First-principles data

C$_2$H$_{16}$B$_9$N in P2$_1$ by PET-OMat-S+D3(BJ) (machine-learned potential) => energy of formation -0.09 eV per atom
Ni3AgSn3 in Cm by PBEsol => energy of formation -0.15 eV per atom
Au$_3$AgIn$_3$Sn$_2$ in C222$_1$ by HSE06 => energy of formation -0.17 eV per atom
Ru2RhNi2Pt5 in R-3m by PBEsol => energy of formation 0.22 eV per atom
CaCo$_7$O$_{12}$ in Im$\bar{3}$ by PBEsol (remark: not the ground state) => energy of formation -1.28 eV per atom
Hf$_3$Co$_2$Zr$_2$Si$_5$ in Pmm2 by r2SCAN => energy of formation -0.26 eV per atom
CaPtO$_3$ in P6$_3$22 by PBEsol => energy of formation -1.61 eV per atom
Au$_6$Si$_2$O$_7$ in P2/c by r²SCAN+D4 (remark: doubtful: it includes the strain energy of another functional's geometry) => energy of formation -0.98 eV per atom
Cu$_2$GeS$_3$ in Cm by SOGGA11 (remark: doubtful: it includes the strain energy of another functional's geometry) => energy of formation -0.08 eV per atom [measured: Cu2GeS3 (Cc): formation enthalpy -213.7 kJ/mol, or -0.3691 eV/atom (298 K, EMF)]
Na$_5$PO$_4$Te in P4/nmm by HSE06 => energy of formation -1.90 eV per atom
KLu$_2$NbO$_6$ in P2$_1$/c by MACE-MPA-0 (machine-learned potential) => energy of formation -3.07 eV per atom
NaBa$_4$Ta$_3$O$_{12}$ in Im$\bar{3}$m by r2SCAN => energy of formation -3.18 eV per atom
KSnAs in P6$_3$mc by PET-MAD-S 1.6 (machine-learned potential) => energy of formation -0.51 eV per atom
ordered Rb$_{0.5}$K$_{0.5}$CuH$_2$ in F$\bar{4}$3m by LDA => energy of formation -0.21 eV per atom
Li$_4$Zn$_3$ in I4/mmm by rMS-RPBEl (remark: doubtful: it includes the strain energy of another functional's geometry) => energy of formation -0.10 eV per atom
In2SbAl2P5 in I-4m2 by r2SCAN => energy of formation -0.27 eV per atom